Simulation summary

With r2SCAN, we obtain for CaMgAu₂Al₂ (P3̄m1) a real part of the dielectric function at 633 nm of -9.7 and an imaginary part of the dielectric constant at a wavelength of 633 nm of 15.
With r2SCAN+rVV10, we obtain for AuGeSb₂ (I4̄2d) a real part of the dielectric function at 633 nm of 2.0 and an imaginary part of the dielectric constant at a wavelength of 633 nm of 13.
With r2SCAN, we obtain for Mg₂ZrPd₉ (P4/mmm) a real part of the dielectric function at 633 nm of 12 and an imaginary part of the dielectric constant at a wavelength of 633 nm of 32.
Calculations on L12 MgAg₃ with r2SCAN yield a real part of the dielectric function at 633 nm of -15 and an imaginary part of the dielectric constant at a wavelength of 633 nm of 1.5.
With r2SCAN, we obtain for Ag₃Au₃Zn₂ (Cmcm) a real part of the dielectric function at 633 nm of -20 and an imaginary part of the dielectric constant at a wavelength of 633 nm of 8.3.
With r2SCAN, we obtain for Sc₅IrAl₄ (P4/mmm) a real part of the dielectric function at 633 nm of 0.08 and an imaginary part of the dielectric constant at a wavelength of 633 nm of 31.
With r2SCAN, we obtain for MoRh₂Pt₆ (P4₂/mnm) a real part of the dielectric function at 633 nm of -28 and an imaginary part of the dielectric constant at a wavelength of 633 nm of 42.
With r2SCAN, we obtain for Ti3AuH3 (Pm-3n) a real part of the dielectric function at 633 nm of -0.80 and an imaginary part of the dielectric constant at a wavelength of 633 nm of 18.
With r2SCAN, we obtain for L12 Ni₃Pd a real part of the dielectric function at 633 nm of -18 and an imaginary part of the dielectric constant at a wavelength of 633 nm of 22.
Calculations on InTaSe2 (P-6m2) with r2SCAN yield a real part of the dielectric function at 633 nm of 0.97 and an imaginary part of the dielectric constant at a wavelength of 633 nm of 9.7.
Calculations on Hf₁₂TiAl₃ (P4/mmm) with r2SCAN yield a real part of the dielectric function at 633 nm of -3.7 and an imaginary part of the dielectric constant at a wavelength of 633 nm of 24.
Calculations on Ni₈Si (I4/mmm) with r2SCAN yield a real part of the dielectric function at 633 nm of -11 and an imaginary part of the dielectric constant at a wavelength of 633 nm of 21.